Simulation summary

Sr4Sb2O9 in P321 by GW (G0W0 from r2SCAN) -> calculated VBM–CBM gap 5.65 eV
CaH6RuSr in F-43m by HSE06 -> calculated VBM–CBM gap 3.78 eV
Zn2HfSnW2O12 in Pnc2 by r2SCANh -> calculated VBM–CBM gap 4.57 eV
Fe4Li5O16P3Si in P1 by r2SCAN+U -> calculated VBM–CBM gap 2.80 eV
Ag2BiIO6 in R3 by HSE06 -> calculated VBM–CBM gap 3.10 eV
NNiTi5 in Cmcm by r²SCAN -> calculated VBM–CBM gap 0.00 eV
O6Rh3Sc in Pca21 by r²SCAN -> calculated VBM–CBM gap 1.08 eV
MnO5RhSe in P21/c by HSE06+D3 -> calculated VBM–CBM gap 0.10 eV
S17Se13W9 in P1 by an optimally tuned hybrid with spin-orbit coupling -> calculated VBM–CBM gap 2.17 eV
CrMo3PtRh11 in Amm2 by PBEsol -> calculated VBM–CBM gap 0.00 eV
Cu(SO2)4(AsF6)2 in P21/c by HSE06 -> calculated VBM–CBM gap 4.18 eV
MnNH·NH3 in P21/c by HSE06 -> calculated VBM–CBM gap 2.75 eV